Computed values

Cu11Sb3 [No. 6] by HISS → near-Fermi-level density of states (DOS, window half-width ≈ 0.4 eV) 0.169 states/eV per atom
CuAl2Se3I [No. 8], (010)-oriented surface, d_slab = 9.7 Å by DFT (PBEsol) → surface energy per unit area 0.50 J m⁻²
ZrTi3C2S2 [P3m1], neutral C-on-S antisite (next to 6 Ti), 32-atom cell, from the pure elements by DFT-LDA (remark: doubtful: it includes the strain energy of another functional's geometry) → ΔEf 4.27 eV
NiAs-type PtSn [P63/mmc], Cu substituting for Sn, 1 in 16 by WC (remark: doubtful: it includes the strain energy of another functional's geometry) → substitutional energy 1.68 eV
AgHg2GaS4 [No. 121], substitutional Cd impurity at the Ag site (CdAg), 1 out of 4 by DFT-LDA (remark: doubtful: it includes the strain energy of another functional's geometry) → substitutional energy -0.19 eV
MgMnSn4 [No. 69] by PBEsol+DMFT → maximum dynamically screened moment of a d shell in the paramagnetic state 1.396 μB, largest instantaneous d-shell moment m_inst 2.408 μB
NbWS3Se [No. 6] by r2SCAN+D3(BJ) → average volume per atom 19.3 Å^3/atom
YbPdTl [No. 157] by r2SCAN meta-GGA (remark: doubtful) → unit-cell edge length a 7.749 Å
AgAl [No. 11], (001)-oriented surface, d_slab = 6.6 Å by HSE06 hybrid DFT (remark: doubtful: it includes the strain energy of another functional's geometry) → surface energy per unit area 0.78 J m⁻²
CaRhP [No. 109], (100)-oriented surface, d_slab = 8.2 Å by r2SCAN meta-GGA → calculated band gap 0.00 eV
ScTiRu6B [No. 216] by r2SCAN meta-GGA → average volume per atom 13.8 Å^3/atom
BaSrPt [No. 216], (110)-oriented surface, d_slab = 5.3 Å by HLE17 → calculated band gap 0.00 eV
Ba3SrTa2O9 [No. 164], substitutional Cs impurity at the Ba site (CsBa) (12-fold site), Cs doping level: 16.7% by r2SCAN meta-GGA → net spin magnetic moment per cell 1 μB, largest atomic spin magnetic moment 0.102 μB
NbWCr2 [No. 123], neutral missing Cr atom (VCr), 32-atom supercell, elemental reference states by DFT (PBEsol) → ΔEf 2.59 eV
Au3InGaSb [P21/m] by DFT (PBEsol) → average volume per atom 20.1 Å^3/atom
Zr2ZnIn [No. 47], (110)-oriented surface, d_slab = 7.4 Å by r2SCAN meta-GGA → WF 4.14 eV
LaYAgZn [No. 216], substitutional Li impurity at the Ag site (LiAg), 1 out of 8 by PET-OMat-S (machine-learned potential) → substitutional energy 0.68 eV
CaZnGa3 [No. 119], (100)-oriented surface, d_slab = 4.2 Å by r2SCAN+D4 (remark: doubtful) → near-Fermi-level density of states (DOS, window half-width ≈ 0.2 eV) 0.371 states/eV per atom
Cu4In3AlO8 [No. 164], neutral missing In atom (VIn) (site 2 of 2), 48 atoms per supercell by rev-vdW-DF2 → net spin magnetic moment per cell 3 μB, largest atomic spin magnetic moment 0.230 μB
Zr3Ti3GaSb2 [P-62m], Hf substituting for Ti, 11.1% Hf by r2SCAN meta-GGA → near-Fermi-level density of states (DOS, window half-width ≈ 0.4 eV) 0.500 states/eV per atom
Pt3Al [No. 140], substitutional Ge impurity at the Pt site (GePt) (site 1 of 2), Ge doping level: 4.17% by DFT (PBEsol) → near-Fermi-level density of states (DOS, window half-width ≈ 0.4 eV) 0.448 states/eV per atom
ordered In0.125Al0.875N [No. 8], neutral missing Al atom (VAl) (site 3 of 5), 32-atom supercell, elemental reference states by AM05 (remark: doubtful: it includes the strain energy of another functional's geometry) → ΔEf 9.13 eV
TiTaNiAu [No. 99], substitutional Co impurity at the Ni site (CoNi), 1 out of 8 by SOGGA11 (remark: doubtful: it includes the strain energy of another functional's geometry) → substitutional energy 0.16 eV
Sc2PdCu [No. 225], neutral missing Cu atom (VCu), 32-atom supercell, elemental reference states by MS0 (remark: doubtful: it includes the strain energy of another functional's geometry) → ΔEf 1.04 eV
Pd3Te2Se2 [No. 8] by SevenNet-0 (machine-learned potential) → heat of formation -0.35 eV/atom
Cd2HgTe3 [No. 9] by HSE06 hybrid DFT → unit-cell edge length a 8.038 Å, unit-cell parameter b 13.92 Å, c 8.041 Å, calculated density 6.330 g cm⁻³, nearest-neighbor distance averaged over all atoms 2.841 Å, angle between the a and c axes of the conventional cell 109.5 °
Y3CuSiSe7 [No. 173], neutral Li in an interstitial position (Li_i), 24 atoms per supercell by EV93 (remark: doubtful: the moment doesn't fit the electron count, so bands are partly filled on this k-mesh) → net spin magnetic moment per cell 0.628 μB, largest atomic spin magnetic moment 0.154 μB
strontium orthostannate (Sr2SnO4) [No. 138], substitutional W impurity at the Sn site (WSn), 1 out of 4 by DFT (PBEsol) (remark: doubtful: the moment doesn't fit the electron count, so bands are partly filled on this k-mesh) → net spin magnetic moment per cell 1.875 μB, largest atomic spin magnetic moment 0.864 μB
stannite-type Cu2HgGeS4, substitutional Si impurity at the Cu site (SiCu), Si doping level: 10% by r2SCAN meta-GGA → unit-cell edge length a 5.474 Å, c 10.82 Å, mean distance between the dopant and its 4 nearest neighbours 2.155 Å, relative change in volume per atom 1.764 %
LaRh6Se8 [No. 148], neutral missing Se atom (VSe) (3-fold site), 30-atom supercell, elemental reference states by optB88-vdW (remark: doubtful: it includes the strain energy of another functional's geometry) → ΔEf 1.77 eV
CsRbCaH4 [No. 63] by DFT (PBEsol) → electron effective mass 0.73 mₑ
Ca5ZnPb3 [No. 193], (11-20)-oriented surface, d_slab = 9.4 Å by vdW-DF3-opt1 → WF 3.55 eV